crystal	space group	functional	remark	result
MnCuSrSe3	#11	SevenNet-l3i5 (machine-learned potential)	-	Hill shear modulus 20.21 GPa; VRH-averaged elastic modulus E 52.59 GPa; Poisson's ratio from the Hill-averaged bulk and shear moduli 0.301; longitudinal wave velocity of the polycrystalline aggregate 3.632 km/s; polycrystalline shear wave velocity 1.939 km/s; θD^el 227.4 K
TaPt	P4/nmm	MACE-MPA-0 (machine-learned potential)	-	Hill shear modulus 78.52 GPa; VRH-averaged elastic modulus E 210.7 GPa; elastic constant C11 270.2 GPa; elastic constant C12 211.8 GPa; elastic constant C13 169.3 GPa; elastic constant C33 356.9 GPa
ordered Sr0.5Ca0.5Mg4Ge3	#139	MACE-MPA-0 (machine-learned potential)	-	Hill shear modulus 26.18 GPa; VRH-averaged elastic modulus E 66.36 GPa; highest phonon frequency at q = 0 for the cell used in the calculation 264.0 cm^-1; ΔH_mix relative to SrMg4Ge3 (P4/mmm) and CaMg4Ge3 (P4/mmm) 0.747 meV atom⁻¹; Poisson's ratio from the Hill-averaged bulk and shear moduli 0.267; longitudinal wave velocity of the polycrystalline aggregate 4.863 km/s
RuAlCo8Ni6	#139	PET-OMat-S (machine-learned potential)	-	Hill shear modulus 90.77 GPa; VRH-averaged elastic modulus E 232.2 GPa; highest phonon frequency at q = 0 for the cell used in the calculation 332.6 cm^-1; Poisson's ratio from the Hill-averaged bulk and shear moduli 0.279; longitudinal wave velocity of the polycrystalline aggregate 5.778 km/s; polycrystalline shear wave velocity 3.200 km/s
MgCd4ZnTe6	P3m1	MACE-MPA-0 (machine-learned potential)	-	Hill shear modulus 12.64 GPa; VRH-averaged elastic modulus E 33.85 GPa; elastic constant C11 52.54 GPa; elastic constant C12 29.46 GPa; elastic constant C13 21.47 GPa; elastic constant C33 65.37 GPa
CuRu2NbTa2	#99	PET-OMat-S (machine-learned potential)	doubtful: it relaxed to a cell whose proportions differ from the given one's by over 8%	Hill shear modulus 55.33 GPa; VRH-averaged elastic modulus E 152.9 GPa; elastic constant C11 268.5 GPa; elastic constant C12 193.9 GPa; elastic constant C13 196.0 GPa; elastic constant C33 232.2 GPa
LaTlSSe	R3m	SevenNet-0 (machine-learned potential)	-	Hill shear modulus 14.95 GPa; VRH-averaged elastic modulus E 39.26 GPa; elastic constant C11 63.36 GPa; elastic constant C12 27.29 GPa; elastic constant C13 23.59 GPa; elastic constant C33 44.80 GPa
Mg2PbSnTe4	P2/m	PET-OMAD-S (machine-learned potential)	-	Hill shear modulus 23.67 GPa; VRH-averaged elastic modulus E 60.47 GPa; Poisson's ratio from the Hill-averaged bulk and shear moduli 0.277; longitudinal wave velocity of the polycrystalline aggregate 3.482 km/s; polycrystalline shear wave velocity 1.933 km/s; θD^el 208.6 K
FeRuZrSc	#216	MACE-MPA-0 (machine-learned potential)	-	Hill shear modulus 66.40 GPa; VRH-averaged elastic modulus E 174.0 GPa; elastic constant C11 285.7 GPa; elastic constant C12 86.76 GPa; elastic constant C44 50.39 GPa; Poisson's ratio from the Hill-averaged bulk and shear moduli 0.310
In2Rb2As2O	#12	r2SCAN	-	Hill shear modulus 18.64 GPa; VRH-averaged elastic modulus E 46.15 GPa; Poisson's ratio from the Hill-averaged bulk and shear moduli 0.238; longitudinal wave velocity of the polycrystalline aggregate 3.348 km/s; polycrystalline shear wave velocity 1.964 km/s; θD^el 214.0 K
InSiTe3	#162	r2SCAN+rVV10	-	Hill shear modulus 15.82 GPa; VRH-averaged elastic modulus E 39.70 GPa; elastic constant C11 81.64 GPa; elastic constant C12 26.23 GPa; elastic constant C13 9.42 GPa; elastic constant C33 28.29 GPa
V2NiRu7Si6	Fmm2	PET-OMat-S (machine-learned potential)	-	Hill shear modulus 79.79 GPa; VRH-averaged elastic modulus E 214.5 GPa; highest phonon frequency at q = 0 for the cell used in the calculation 408.6 cm^-1; ΔH_mix relative to VRu4Si3 (P4/mmm) and VNi4Si3 (P4/mmm) 23.41 meV atom⁻¹; Poisson's ratio from the Hill-averaged bulk and shear moduli 0.344; longitudinal wave velocity of the polycrystalline aggregate 6.303 km/s
Li4NpO5	I4/m	PBEsol	-	Hill shear modulus 57.53 GPa; VRH-averaged elastic modulus E 141.9 GPa; elastic constant C11 146.2 GPa; elastic constant C12 46.15 GPa; elastic constant C13 55.56 GPa; elastic constant C33 201.7 GPa
ordered GeTe1.5S0.5	#5	PBEsol	-	Hill shear modulus 11.45 GPa; VRH-averaged elastic modulus E 28.75 GPa; highest phonon frequency at q = 0 for the cell used in the calculation 346.3 cm^-1; ΔH_mix relative to GeS2 (I-42d) and GeTe2 (I-42d) 6.952 meV atom⁻¹; Poisson's ratio from the Hill-averaged bulk and shear moduli 0.256; longitudinal wave velocity of the polycrystalline aggregate 2.582 km/s
Sc8AsP5S2	Immm	PET-OMAD-S (machine-learned potential)	-	Hill shear modulus 63.49 GPa; VRH-averaged elastic modulus E 156.9 GPa; highest phonon frequency at q = 0 for the cell used in the calculation 342.3 cm^-1; ΔH_mix relative to Sc4As3S (Cmmm) and Sc4P3S (Cmmm) 3.331 meV atom⁻¹; Poisson's ratio from the Hill-averaged bulk and shear moduli 0.236; longitudinal wave velocity of the polycrystalline aggregate 6.990 km/s
CoSb2F12	#2	rVV10	-	Hill shear modulus 16.32 GPa; VRH-averaged elastic modulus E 40.23 GPa; largest on-site spin moment 2.646 Bohr magnetons; Poisson's ratio from the Hill-averaged bulk and shear moduli 0.233